Calculated properties

ZnGaAlO₄ (space group Imma) by DFT-PBEsol => cell volume per atom 9.9 Å³ per atom
Fe (space group Im3̄m), +0.8% biaxial strain in the (001) plane by DFT-PBEsol => near-Fermi-level density of states (DOS, window half-width ≈ 0.2 eV) 0.926 states/eV per atom, Fermi velocity averaged over the Fermi surface 4.324 10⁵ m/s, spin polarization ratio near the Fermi energy 41.69 %, highest spin magnetic moment among all atomic sites 2.081 Bohr magnetons; vs measured: unstrained Fe (bcc, Im-3m): ordered moment 2.2 μB (for Fe, 0 K, neutron diffraction)
GeSi₃O₈ (space group P4̄), +1.6% biaxial strain in the (001) plane by HSE06@PBE => computed direct band gap 7.056 eV
CdHgS2 (space group R3m) by PET-MAD-S 1.6 (machine-learned potential) => lowest zone-center optical phonon frequency (negative if imaginary) 25.77 cm^-1
Ge2BiSbTe5 (space group Cm), -0.75% biaxial strain in the (001) plane by PET-MAD-S 1.6 (machine-learned potential) => cell volume per atom 32.3 Å³ per atom
Cd₃Mg₄O₇ (space group Imm2), +1% uniaxial strain along [010], other dimensions held by mBJ => electron effective mass 0.40 m0
CdZnTe₂ (space group P3m1), +1.6% biaxial strain in the (0001) plane by MACE-MPA-0+D3(BJ) (machine-learned potential) => cell volume per atom 32.5 Å³ per atom
TaNb₃Co₁₂ (space group Pmm2) by DFT (r2SCAN) => near-Fermi-level density of states (DOS, window half-width ≈ 0.4 eV) 0.886 states/eV per atom